{"compound": "MgZn2N2", "space_group": "P-3m1", "method": "r2SCAN+rVV10", "formation energy per atom [eV/atom]": -0.37}
{"compound": "CuZn₂InSe₄", "space_group": "I-42m", "method": "r2SCAN+rVV10", "formation energy per atom [eV/atom]": -0.68}
{"compound": "CaMg₂Ga₂N₄", "space_group": "P4₂/m", "method": "HSE06 hybrid DFT", "formation energy per atom [eV/atom]": -0.70}
{"compound": "CdZnS2", "space_group": "P-4m2", "method": "r2SCAN meta-GGA", "formation energy per atom [eV/atom]": -0.88}
{"compound": "Cu₆Zn₃As₄S₁₂", "space_group": "P1", "method": "r2SCAN+rVV10", "formation energy per atom [eV/atom]": -0.43}
{"compound": "Ta₃Mo", "space_group": "Fm-3m", "method": "r2SCAN meta-GGA", "formation energy per atom [eV/atom]": -0.07}
{"compound": "La₅AuTe₄", "space_group": "I4/m", "method": "r2SCAN+rVV10", "formation energy per atom [eV/atom]": -1.64}
{"compound": "LaCo2Ge2", "space_group": "I4/mmm", "method": "r2SCAN meta-GGA", "formation energy per atom [eV/atom]": -0.54}
{"compound": "LiCuGa₂S₄", "space_group": "I-4", "method": "r2SCAN meta-GGA", "formation energy per atom [eV/atom]": -0.95}
{"compound": "BaCuSiTe3", "space_group": "Pc", "method": "r2SCANh", "formation energy per atom [eV/atom]": -0.85}
{"compound": "Nd₃Ag₄Sn₄", "space_group": "Immm", "method": "r2SCAN meta-GGA", "formation energy per atom [eV/atom]": -0.61}
{"compound": "BaMgSi", "space_group": "Pnma", "method": "HSE06 hybrid DFT", "formation energy per atom [eV/atom]": -0.40}
{"compound": "ZnSiF₆", "space_group": "R-3", "method": "r2SCAN meta-GGA", "formation energy per atom [eV/atom]": -3.12}
{"compound": "ErPdIn", "space_group": "P-62m", "method": "r2SCAN meta-GGA", "formation energy per atom [eV/atom]": -0.91}
{"compound": "Sr₂NiSi", "space_group": "R3m", "method": "GGA-PBEsol", "formation energy per atom [eV/atom]": -0.39}
{"compound": "Ni₂Co(PO₄)₂", "space_group": "P2₁/c", "method": "r2SCAN+U", "formation energy per atom [eV/atom]": -2.01}
{"compound": "In₂CTe", "space_group": "I-42d", "method": "r2SCAN meta-GGA", "formation energy per atom [eV/atom]": 0.20}
{"compound": "β-TeO₂", "method": "HSE06+D3", "formation energy per atom [eV/atom]": -0.99, "observed": "formation enthalpy = -323 kJ/mol (orthorhombic)"}
{"compound": "orthorhombic CaNbO₃", "method": "GGA-PBEsol", "formation energy per atom [eV/atom]": -2.90}
{"compound": "Ca₂(CN₂)F₂", "space_group": "P-3m1", "method": "r2SCAN+rVV10", "formation energy per atom [eV/atom]": -2.43}
{"compound": "Y3Ge2", "space_group": "P4/mbm", "method": "optB86b-vdW", "formation energy per atom [eV/atom]": -0.86}
{"compound": "Cs6RbP", "space_group": "C2/c", "method": "r2SCAN meta-GGA", "formation energy per atom [eV/atom]": -0.15}
{"compound": "Sc₆As₅Te", "space_group": "C2/m", "method": "GGA-PBEsol", "formation energy per atom [eV/atom]": -1.41}
{"compound": "corundum-type In2O3", "space_group": "R-3c", "method": "r2SCAN meta-GGA", "formation energy per atom [eV/atom]": -1.83, "observed": "formation enthalpy = -925.92 kJ/mol, or -1.9193 eV/atom (α, 298 K)"}
{"compound": "Sc₂Mg₂Ag", "space_group": "I4/mmm", "method": "r2SCAN meta-GGA", "formation energy per atom [eV/atom]": -0.12}
{"compound": "Li₂CoGeO₄", "space_group": "Pc", "method": "r2SCAN+U", "formation energy per atom [eV/atom]": -1.99}
{"compound": "Cu3Au-type ZrIr₃", "method": "r2SCAN meta-GGA", "formation energy per atom [eV/atom]": -0.82}
{"compound": "Ce₄N₃F", "space_group": "Cmmm", "method": "r2SCAN meta-GGA", "formation energy per atom [eV/atom]": -2.00}
{"compound": "Ca₄Ni₂RuC₅", "space_group": "C2/m", "method": "r2SCAN meta-GGA", "formation energy per atom [eV/atom]": -0.20}
{"compound": "Na₂PtO₂", "space_group": "Immm", "method": "r2SCAN meta-GGA", "formation energy per atom [eV/atom]": -1.25}
{"compound": "La₂Co₂Ge₂N", "space_group": "C2/m", "method": "r2SCAN meta-GGA", "formation energy per atom [eV/atom]": -0.76}
{"compound": "BaCaTi₂O₆", "space_group": "I4mm", "method": "r2SCAN+rVV10", "formation energy per atom [eV/atom]": -3.45}